Computed values

With TM, we obtain for a neutral Se monovacancy (site 4 of 8) in Zn3Cd5Se8 [P3m1, trigonal] (48-atom cell, from the pure elements) (remark: doubtful: it includes the strain energy of another functional's geometry) a defect formation energy of 2.56 eV. With PET-MAD-S 1.6+D3(BJ) (machine-learned potential), we obtain for stannite-type GaCuZn2S4 a shear modulus (Hill average) of 32.67 GPa, a Young's modulus (Hill average) of 86.14 GPa, an elastic constant C11 of 104.3 GPa, an elastic constant C12 of 65.69 GPa, an elastic constant C13 of 66.60 GPa and an elastic constant C33 of 104.9 GPa. Calculations on Zn2HgS3 [R3, rhombohedral] with DFT-LDA yield a calculated widest gap near the Fermi level of 0.732 eV and a calculated gap between filled and empty levels of 0.732 eV. With r2SCAN+SOC, we obtain for a (11-20) slab of CsClF6 [R-3, rhombohedral] (7.9 Å film) an ionization potential of 8.14 eV. Calculations on ZrHf3Se4H8 [R3m, rhombohedral] with WC yield an energy of formation of -0.93 eV per atom. Calculations on Zn2PdTa [P4/mmm, tetragonal] with optB86b-vdW yield a density of states within about 0.2 eV of the Fermi level of 0.425 states/eV per atom and a mean Fermi velocity of 5.507 10⁵ m/s. Calculations on magnesium sulphide [Pmmn, orthorhombic] with PBE0 yield a calculated widest gap near the Fermi level of 5.163 eV and a calculated gap between filled and empty levels of 5.163 eV. Calculations on Ti3Co2Ga3 [P31m] with DFT (r2SCAN) yield a lattice constant a of 6.639 Å and a lattice constant c of 2.967 Å.